* gaseous AlCl2(NEtMe)⁻, doublet, anion of: dichloro(ethylmethylamido)aluminium: ωB97X-D3(BJ) Al Hirshfeld charge 0.13 e, Hirshfeld partial charge on each chlorine atom -0.36 e, net Hirshfeld charge on the ethylmethylamide ligand -0.41 e, Hirshfeld spin population on the Al atom 0.74, spin population (Hirshfeld) of each chlorine atom 0.08, Hirshfeld spin population of the ethylmethylamido group 0.10
* gaseous AlCl3(NHMe2)⁻, doublet, anion of: trichloro(dimethylamine)aluminium: ωB97X-D3(BJ) (remark: the ion is at best metastable) Al Hirshfeld charge 0.12 e, minimum Hirshfeld charge on a single Cl atom -0.44 e, most positive Hirshfeld charge on a single Cl atom -0.36 e, Hirshfeld charge on the dimethylamine ligand 0.08 e, Hirshfeld spin population on the Al atom 0.67, lowest spin population on an individual chlorine atom from Hirshfeld analysis 0.05
* gaseous Al(OiPr)2, name: diisopropoxoaluminium: ωB97X-D3(BJ) Al Hirshfeld charge 0.46 e, Hirshfeld charge on each isopropoxo ligand -0.23 e, Hirshfeld spin population on the Al atom 0.85, lowest Hirshfeld spin population on one isopropoxo ligand 0.06, highest Hirshfeld spin population on one isopropoxo ligand 0.09
* gaseous Al(CH2SiMe3)Cl2⁺, doublet, rearranged, cation of: dichloro(trimethylsilylmethyl)aluminium: ωB97X-D3(BJ) Al Hirshfeld charge 0.50 e, Hirshfeld partial charge on each chlorine atom -0.12 e, Hirshfeld spin population on the Al atom 0.10, spin population (Hirshfeld) of each chlorine atom 0.04
* gaseous AlCl(AsH3)⁻, doublet, anion of: (arsine)chloroaluminium: ωB97X-D3(BJ) Al Hirshfeld charge -0.42 e, Cl Hirshfeld charge -0.44 e, Hirshfeld charge on the arsine ligand -0.15 e, Hirshfeld spin population on the Al atom 0.63, Hirshfeld spin population on the Cl atom 0.05, Hirshfeld spin population on the arsine ligand 0.32
* gaseous Al(C5Me5)Me2, name: dimethyl(pentamethylcyclopentadienyl)aluminium: ωB97X-D3(BJ) Al Hirshfeld charge 0.47 e, Hirshfeld charge on the pentamethylcyclopentadienyl ligand -0.01 e, Hirshfeld charge q(CH3) of each methyl ligand -0.23 e
* gaseous Al(NEt2)3⁻, doublet, anion of: tris(diethylamido)aluminium: ωB97X-D3(BJ) (remark: the ion is at best metastable) Al Hirshfeld charge 0.23 e, Hirshfeld charge on each diethylamido ligand -0.41 e, Hirshfeld spin population on the Al atom 0.64, Hirshfeld spin population on each diethylamido ligand 0.12
* gaseous AlMe2(NMe2)⁺, doublet, cation of: (dimethylamido)dimethylaluminium: ωB97X-D3(BJ) Al Hirshfeld charge 0.70 e, Hirshfeld charge q(CH3) of each methyl ligand -0.09 e, Hirshfeld charge of the dimethylamido group 0.48 e, Hirshfeld spin population on the Al atom 0.05, Hirshfeld ρs per Me ligand 0, Hirshfeld spin population of the NMe2 group 0.95
* gaseous Al(NH2)2⁺, singlet, cation of: diamidoaluminium: ωB97X-D3(BJ) Al Hirshfeld charge 1.03 e, partial charge carried by each NH₂ moiety in the Hirshfeld scheme -0.02 e
* gaseous AlH(NMe3)⁻, doublet, in loosely held pieces, anion of: hydrido(trimethylamine)aluminium: ωB97X-D3(BJ) (remark: more diffuse functions might bind the anion more; the ion is at best metastable) Al Hirshfeld charge -0.64 e, Hirshfeld spin population on the Al atom 0.90
* gaseous AlCl(OH2), name: aquachloroaluminium: ωB97X-D3(BJ) Al Hirshfeld charge 0.15 e, Cl Hirshfeld charge -0.30 e, Hirshfeld charge on the aqua ligand 0.15 e
* gaseous AlMe(SiMe3)⁻, singlet, anion of: methyl(trimethylsilyl)aluminium: ωB97X-D3(BJ) Al Hirshfeld charge -0.23 e, methyl ligand charge (Hirshfeld) -0.36 e, Hirshfeld charge on the trimethylsilyl ligand -0.41 e
* gaseous AlMe(OtBu)⁻, singlet, anion of: (tert-butoxo)(methyl)aluminium: ωB97X-D3(BJ) Al Hirshfeld charge -0.13 e, methyl ligand charge (Hirshfeld) -0.39 e, Hirshfeld charge q(OtBu) -0.48 e
* gaseous AlCl(NH2)2⁻, doublet, anion of: diamidochloroaluminium: ωB97X-D3(BJ) (remark: the ion is at best metastable) Al Hirshfeld charge 0.09 e, Cl Hirshfeld charge -0.41 e, partial charge carried by each NH₂ moiety in the Hirshfeld scheme -0.34 e, Hirshfeld spin population on the Al atom 0.77, Hirshfeld spin population on the Cl atom 0.07, spin population per NH2 ligand (Hirshfeld) 0.08
* gaseous AlMe2(nPr), name: dimethyl(propyl)aluminium: ωB97X-D3(BJ) Al Hirshfeld charge 0.57 e, Hirshfeld charge q(CH3) of each methyl ligand -0.20 e, Hirshfeld charge on the propyl ligand -0.17 e
* gaseous AlMe2(OPh)⁻, doublet, anion of: dimethyl(phenoxo)aluminium: ωB97X-D3(BJ) Al Hirshfeld charge 0.17 e, Hirshfeld charge q(CH3) of each methyl ligand -0.33 e, Hirshfeld charge on the phenoxo ligand -0.51 e, Hirshfeld spin population on the Al atom 0.74, Hirshfeld ρs per Me ligand 0.09, Hirshfeld spin population on the phenoxo ligand 0.09
* gaseous Al(allyl)⁺, doublet, rearranged, cation of: (allyl)aluminium: ωB97X-D3(BJ) Al Hirshfeld charge 0.67 e, Hirshfeld spin population on the Al atom 0.26
* gaseous Al(O2CH)⁻, doublet, rearranged, anion of: (formato)aluminium: ωB97X-D3(BJ) (remark: the ion is at best metastable) Al Hirshfeld charge -0.42 e, Hirshfeld spin population on the Al atom 0.89
* gaseous AlCpH2, name: (cyclopentadienyl)dihydridoaluminium: ωB97X-D3(BJ) Al Hirshfeld charge 0.40 e, q_Hirshfeld(Cp) -0.02 e, Hirshfeld charge of each terminal hydrogen attached directly to the central aluminum -0.18 e
* gaseous AlCl3(CO)⁻, doublet, anion of: carbonyltrichloroaluminium: ωB97X-D3(BJ) Al Hirshfeld charge 0.35 e, Hirshfeld partial charge on each chlorine atom -0.32 e, Hirshfeld fragment charge of CO -0.38 e, Hirshfeld spin population on the Al atom 0.14, spin population (Hirshfeld) of each chlorine atom 0.01, Hirshfeld Nα − Nβ for the carbonyl ligand 0.82
* gaseous AlCl2(StBu), name: (tert-butanethiolato)dichloroaluminium: ωB97X-D3(BJ) Al Hirshfeld charge 0.48 e, Hirshfeld partial charge on each chlorine atom -0.19 e, Hirshfeld charge on the tert-butanethiolato ligand -0.09 e
* gaseous AlMe2(vinyl)⁺, doublet, cation of: dimethyl(vinyl)aluminium: ωB97X-D3(BJ) Al Hirshfeld charge 0.70 e, min. Hirshfeld charge per Me ligand -0.07 e, most positive Hirshfeld charge of an individual coordinated methyl group -0.06 e, Hirshfeld charge of the vinyl ligand 0.43 e, Hirshfeld spin population on the Al atom 0.09, Hirshfeld spin population per methyl ligand (minimum value) 0.01
* gaseous AlH(OMe), name: hydrido(methoxo)aluminium: ωB97X-D3(BJ) Al Hirshfeld charge 0.40 e, partial charge (Hirshfeld) of the lone H on central Al -0.14 e, Hirshfeld charge of the OMe group -0.25 e, Hirshfeld spin population on the Al atom 0.79, Hirshfeld spin density on the terminal H of the central Al atom 0.13, Hirshfeld spin pop. on OMe 0.08
* gaseous Al(Me-amd)⁺, doublet, cation of: (N,N'-dimethylacetamidinato)aluminium: ωB97X-D3(BJ) Al Hirshfeld charge 0.72 e, Hirshfeld charge on the N,N'-dimethylacetamidinato ligand 0.28 e, Hirshfeld spin population on the Al atom 0.82, Hirshfeld spin population on the N,N'-dimethylacetamidinato ligand 0.17